Calculated properties

Crystal & Space group & Theory & Result \\
\hline
NaPdH2F8 & P-1 & r2SCAN+rVV10 & modulus of the hydrogen nuclear quadrupole coupling e²Qq/h 0.255 MHz; maximum hydrogen nuclear quadrupole resonance (NQR) frequency 0.192 MHz \\
La$_{2}$FePdO$_{6}$ & #12 & r2SCAN+U & distance between the nearest iron and oxygen atoms 1.97 angstrom; distance between the nearest palladium and oxygen atoms 2.02 angstrom; distance between the nearest lanthanum and oxygen atoms 2.36 angstrom \\
Ca$_{2}$Ag$_{4}$In$_{3}$ & #164 & DFT-r2SCAN & reflectance at a wavelength of 450 nm 68 %; reflectance at a wavelength of 550 nm 71 %; reflectance at a wavelength of 633 nm 76 %; reflectance at a wavelength of 650 nm 75 % \\
CePaCo2P2 & P-3m1 & DFT-r2SCAN & distance between the nearest cobalt and phosphorus atoms 2.26 angstrom; distance between the nearest protactinium and cobalt atoms 2.81 angstrom; distance between the nearest cerium and phosphorus atoms 2.94 angstrom \\
HgI$_{3}$ & #5 & r2SCAN+rVV10 shifted to the HSE06 gap & long-wavelength refractive index 2.51; ε$_{∞}$ 6.30; n at 589 nm 2.91; optical birefringence (λ → ∞) 0.810; Δn(589 nm) 1.320; direct absorption onset at α = 1 μm⁻¹ 2.50 eV \\
Fe$_{3}$Ir$_{2}$ & #12 & DFT-r2SCAN & C$_{11}$ 387 GPa; C$_{12}$ 184 GPa; C$_{13}$ 118 GPa; C$_{22}$ 316 GPa; C$_{23}$ 177 GPa; C$_{33}$ 347 GPa \\
Ca$_{2}$MgNi$_{4}$As$_{3}$ & #115 & DFT-r2SCAN & lightness (L*) 75; CIELAB a* 2; b* value 13; C* 13 \\
FeNiSi$_{2}$ & #8 & DFT-r2SCAN & ħω_p 2.69 eV; r.m.s. Fermi speed 4.74 ×10⁵ m/s; interconnect figure of merit ρλ 34.8 ×10⁻¹⁶ Ω m²; plasma frequency along the direction where it is lowest 1.58 eV; ω$_{p}$,max 3.27 eV; ρλ along the most favorable axis 25.2 ×10⁻¹⁶ Ω m² \\
Y$_{2}$CuAu$_{4}$Ga$_{3}$ & #115 & DFT-r2SCAN & reflectance at a wavelength of 450 nm 39 %; reflectance at a wavelength of 550 nm 52 %; reflectance at a wavelength of 633 nm 68 %; reflectance at a wavelength of 650 nm 70 % \\
Ba$_{2}$TiSe$_{3}$S & #71 & r2SCAN+rVV10 & Re ε$_{r}$ at 633 nm wavelength 4.8; imaginary part of the dielectric function at 633 nm 12 \\
Cu$_{2}$S & #166 & r2SCAN shifted to the HSE06 gap & theoretical E$_{onset}$ − E$_{g}$ 0.08 eV; direct absorption onset at α = 10 μm⁻¹ 2.16 eV; direct optical absorption coefficient α at λ = 589 nm 8.1 per μm; η$_{max}$ of an ideal 0.5 μm thick solar cell (direct transitions only) 21.3 % \\
Sr$_{3}$Pd$_{4}$P$_{4}$ & #47 & DFT-r2SCAN & lightness (L*) 65; CIELAB a* 7; b* value -3; C* 7 \\